| formula | space group | system | functional | remark | result |
|---|---|---|---|---|---|
| amorphous In-Ga-Zn oxide (In:Ga:Zn = 1:3:2) | - | O atom (neighbours Ga at 1.85 Å (which has 4 O), Zn at 2.07 Å (5 O), In at 2.09 Å (5 O); 2.43 Å from the defect) at an O vacancy (charge +2; the missing O was bonded to 1 In and 2 Ga; nearest metals Ga at 2.4 Å, In at 2.5 Å, Ga at 2.5 Å, Zn at 2.9 Å and Zn at 3.3 Å), 1 eV broadening, energy scale calibrated to ZnO's measured peak | LAK with a full core hole on r2SCAN geometries | such values missed their lab check; a learned potential made the glass | O K-edge onset energy (σ = 0.25 Mb) 531.50 eV; O K-edge XAS centroid (528–548 eV) 538.28 eV; position of the 1st of 3 absorption peaks at the O K edge 533.6 eV; energy of the 2nd of 3 peaks in the O K-edge XANES 535.1 eV; oxygen K-edge NEXAFS peak position (3rd peak out of 3) 539.4 eV |
| beta-SiC | - | B dopant on a C site, net magnetization 2 μB (q = +1), 1 μB (q = 0) | DFT (r2SCAN) | one charge would lose its carrier to a band; such values missed their lab check | effective vibrational energy ħΩ of the charge +1 state along the +1/0 configuration coordinate 38 meV; energy released on relaxing charge state 0 from the equilibrium geometry of charge state +1 to its own 0.23 eV; S$_{HR}$ in charge state 0, from the geometry of charge state +1 3.4; effective vibrational energy ħΩ of the charge 0 state along the +1/0 configuration coordinate 55 meV; emission FWHM at 0 K for electron capture in charge state +1 0.29 eV |
| the reaction Mo(PF3)6* → Mo(PF3)5* + PF3* on Si-terminated Mo5Si3(110) | - | - | RPBE//rev-vdW-DF2 | - | transition-state energy referenced to the vapour-phase reactant 1.87 eV |
| unpassivated (110) face of rutile-structured SnO$_2$ | - | ordered monolayer of the carboxylic acid C5H10O2 (R-COOH → RCOO* + H*, R = butyl, H* on a surface anion), grafting density 2.33 molecules/nm², 1 per simulation cell | optB88-vdW on rev-vdW-DF2 geometries | not checked against measurements; sensitive to the slab's thickness | average reaction energy per adsorbate (uncoated surface and gas as reference, negative = favourable) -3.07 eV |
| cubic perovskite SrTiO$_3$ | - | Cd dopant on a Sr site | hybrid DFT (HSE06) | - | lowest stable defect charge state 0.00 e |
| OsAl | Pm$\bar{3}$m, cubic | vacancy-mediated Rh diffusion, substitutional on the Os site, paired with V_Os | optB86b-vdW on r2SCAN geometries | not checked against measurements; activation energies built on it missed their lab check | 3D migration barrier 2.90 eV; energy of the highest solute–vacancy exchange transition state above the lowest-energy solute–vacancy pair 2.40 eV |
| beta-Ga$_2$O$_3$ | C2/m, monoclinic | complex formed by a N dopant on an O site and a Mg dopant on a Ga site, charge 0, on the O site with 3 Ga at 1.84 to 1.94 Å and the Ga site with 6 O at 1.94 to 2.07 Å, atom: N with 1 O at 1.57 Å, 2 Ga at 1.93 Å and 1 Mg at 2.12 Å, part of the defect | DFT (r2SCAN) | - | ground-state q$_{Bader}$(N) -0.93 e |
| Ti2AlC | P63/mmc | Cl trapped at a vacancy of Al, Cl next to 6 Ti and 6 Al | RPBE on rescaled r2SCAN geometries | not checked against measurements | interstitial Cl–vacancy binding energy without zero-point correction (positive = attractive) 3.44 eV; zero-point-corrected vacancy binding energy E$_{bind}$ of interstitial Cl (ZPE from r2SCAN, positive when binding is favorable) 3.46 eV |